| compound | space group | theory | result |
|---|---|---|---|
| Ta2NiS4 | P-3m1 | r2SCAN+rVV10 | unscreened plasma frequency 1.30 eV; root-mean-square Fermi velocity 2.48 ×10⁵ m/s; ρ0λ product 94.4 ×10⁻¹⁶ Ω m²; smallest principal plasma frequency 0.50 eV; maximum plasma frequency 1.55 eV; resistivity scaling figure of merit ρλ for the best axis 66.7 ×10⁻¹⁶ Ω m² |
| BaPdSnBi | Cmcm | r2SCAN+rVV10 | unscreened plasma frequency 3.85 eV; root-mean-square Fermi velocity 6.61 ×10⁵ m/s; ρ0λ product 23.1 ×10⁻¹⁶ Ω m²; smallest principal plasma frequency 2.71 eV; maximum plasma frequency 4.41 eV; resistivity scaling figure of merit ρλ for the best axis 18.3 ×10⁻¹⁶ Ω m² |
| TaNb₂Au | P4mm, tetragonal | r²SCAN | unscreened plasma frequency 4.96 eV; root-mean-square Fermi velocity 4.54 ×10⁵ m/s; ρ0λ product 9.57 ×10⁻¹⁶ Ω m²; smallest principal plasma frequency 4.83 eV; maximum plasma frequency 5.22 eV; resistivity scaling figure of merit ρλ for the best axis 9.07 ×10⁻¹⁶ Ω m² |
| Ta2Mn3Ir | R-3m | r²SCAN | unscreened plasma frequency 1.69 eV; root-mean-square Fermi velocity 1.37 ×10⁵ m/s; ρ0λ product 26.0 ×10⁻¹⁶ Ω m²; smallest principal plasma frequency 1.65 eV; maximum plasma frequency 1.76 eV; resistivity scaling figure of merit ρλ for the best axis 24.2 ×10⁻¹⁶ Ω m² |
| SrPtSi₂ | R3̄m, rhombohedral | r²SCAN | unscreened plasma frequency 4.62 eV; root-mean-square Fermi velocity 7.96 ×10⁵ m/s; ρ0λ product 18.6 ×10⁻¹⁶ Ω m²; smallest principal plasma frequency 3.33 eV; maximum plasma frequency 5.15 eV; resistivity scaling figure of merit ρλ for the best axis 15.1 ×10⁻¹⁶ Ω m² |
| SrPd₂Cu₃ | P6/mmm, hexagonal | r²SCAN | unscreened plasma frequency 5.20 eV; root-mean-square Fermi velocity 7.67 ×10⁵ m/s; ρ0λ product 14.6 ×10⁻¹⁶ Ω m² |
| Zr₂Co₁₂P₇ | P6̄, hexagonal | r²SCAN | unscreened plasma frequency 0.88 eV; root-mean-square Fermi velocity 0.96 ×10⁵ m/s; ρ0λ product 73.4 ×10⁻¹⁶ Ω m²; smallest principal plasma frequency 0.79 eV; maximum plasma frequency 1.02 eV; resistivity scaling figure of merit ρλ for the best axis 47.0 ×10⁻¹⁶ Ω m² |
| CoGaSn₂Te | P4/mmm, tetragonal | r²SCAN | unscreened plasma frequency 1.62 eV; root-mean-square Fermi velocity 4.37 ×10⁵ m/s; ρ0λ product 86.3 ×10⁻¹⁶ Ω m²; smallest principal plasma frequency 1.44 eV; maximum plasma frequency 1.93 eV; resistivity scaling figure of merit ρλ for the best axis 75.1 ×10⁻¹⁶ Ω m² |
| Ba₂AgHfS₅ | Cmc2₁, orthorhombic | r2SCAN+rVV10 | unscreened plasma frequency 1.35 eV; root-mean-square Fermi velocity 2.38 ×10⁵ m/s; ρ0λ product 69.0 ×10⁻¹⁶ Ω m²; smallest principal plasma frequency 0.36 eV; maximum plasma frequency 2.04 eV; resistivity scaling figure of merit ρλ for the best axis 32.7 ×10⁻¹⁶ Ω m² |
| Zr4TaFe5 | P4/mmm | r²SCAN | unscreened plasma frequency 3.14 eV; root-mean-square Fermi velocity 3.58 ×10⁵ m/s; ρ0λ product 19.1 ×10⁻¹⁶ Ω m²; smallest principal plasma frequency 2.65 eV; maximum plasma frequency 3.36 eV; resistivity scaling figure of merit ρλ for the best axis 16.8 ×10⁻¹⁶ Ω m² |
| AgAu₅ | Amm2, orthorhombic | r²SCAN | unscreened plasma frequency 7.95 eV; root-mean-square Fermi velocity 12.9 ×10⁵ m/s; ρ0λ product 10.2 ×10⁻¹⁶ Ω m²; smallest principal plasma frequency 7.79 eV; maximum plasma frequency 8.12 eV; resistivity scaling figure of merit ρλ for the best axis 9.93 ×10⁻¹⁶ Ω m² |
| Mg₃Ag₃Zn₂ | Immm, orthorhombic | r²SCAN | unscreened plasma frequency 7.76 eV; root-mean-square Fermi velocity 13.0 ×10⁵ m/s; ρ0λ product 10.9 ×10⁻¹⁶ Ω m²; smallest principal plasma frequency 7.46 eV; maximum plasma frequency 8.17 eV; resistivity scaling figure of merit ρλ for the best axis 9.95 ×10⁻¹⁶ Ω m² |